Computed values

formula; symmetry; theory; remark; formation energy from the elements [eV per atom]
trigonal HfTaWN3; P3m1, No. 156; GGA-PBEsol; -; -1.01
orthorhombic LaAuSe2; Pnnm, No. 58; r²SCAN; -; -1.48
trigonal ordered RePtSe2.5Te1.5; P3m1, No. 156; r²SCAN+rVV10; doubtful; -0.14
triclinic Cu3AgSn2S4Se2; P1, No. 1; GGA-PBEsol; -; -0.30
rhombohedral Nb3Ru4Zn; R-3m, No. 166; PET-OMat-S (machine-learned potential); -; -0.26
tetragonal Ir2GeB2; I4/mmm, No. 139; GGA-PBEsol; -; -0.15
monoclinic TiPt2Se6; C2/m, No. 12; rev-vdW-DF2; -; -0.57
rhombohedral Mn5Al2C3; R-3m, No. 166; r²SCAN; -; -0.18